Simulation summary

| Formula | System | Functional | Remark | Result |
|---|---|---|---|---|
| 0.25 ML O(hcp)/Ru(0001)-(2×2) | surface Ru atom (bonded to 9 Ru, and to C of the adsorbate; 1.2 Å below the adsorbate-free surface's top heavy atom) beside intact adsorbed thiophene, adsorbed at an areal density of 0.99/nm² | r2SCAN ΔSCF on r2SCAN+rVV10 geometries | its lab check passed, but had no case like this; partly dissociated, with a bond stretched by over 18%; a bond of the surface opens | ruthenium 3d5/2 electron binding energy below the Fermi level after calibration against a single experimental peak 279.57 eV; ΔEB(Ru 3d5/2) relative to the substrate line -0.42 eV; Ru 3d5/2 CLS in the initial-state approximation, relative to the substrate peak -0.39 eV; Ru 3d5/2 XPS shift due to final-state effects, measured from the substrate's own peak -0.03 eV |
| clean RuAl(110) slab | surface Ru atom (bonded to 6 Al and 4 Ru, and to Cl and Mo of the adsorbate; 0.1 Å above the adsorbate-free surface's top heavy atom) beside reacted MoCl5 (split into Cl4Mo (on Al and Ru) and Cl (on Al and Ru)), adsorbed at an areal density of 1.00/nm² | r2SCAN ΔSCF on r2SCAN+rVV10 geometries | its lab check passed, but had no case like this; its calibration, in a metal, may not carry over; other products may be lower | ruthenium 3d5/2 electron binding energy below the Fermi level after calibration against a single experimental peak 278.76 eV |
| amorphous SiO2 with 2.1 OSiMe3 and 2.1 OH per nm² | Ru atom (in O4Ru; bonded to 4 O) of reacted RuO4 (turned into CH3O4Ru (with CH3 from the slab, on Si)), adsorbed at an areal density of 0.69/nm² | HSE06 ΔSCF on r2SCAN+rVV10 geometries | its lab check passed, but had no case like this; one small patch, and a learned potential made the glass; the surface is metastable, as it has a lower form; its calibration, in a metal, may not carry over; other products may be lower; less sure, as electrons probably drifted into a level that the hole pulls down; functionals disagree widely; less sure for a transition metal in a compound | Ru 3d5/2 BE (vs. E_vac of the adsorbate-free surface, one-point calibration to experiment) 291.35 eV |